Computed values

Within HSE06, an In vacancy near the interface of Al2O3 on In-terminated InP(001) (0.2 Å into the InP from interface 1, the upper cation-terminated (001) face of InP against Al2O3, at a site bonded to 3 O + 2 P) (remark: one site in one model; a metastable level; the defect moves or rebonds away from this site; includes a wider rearrangement of the stack; this method missed its lab check) is found to have a transition level above valence band of InP (+2/+1) of 0.02 eV, a transition level below conduction band of InP (+2/+1) of 1.30 eV, a transition level above valence band of amorphous Al2O3 (+2/+1) of 1.73 eV and a transition level below conduction band of amorphous Al2O3 (+2/+1) of 3.70 eV.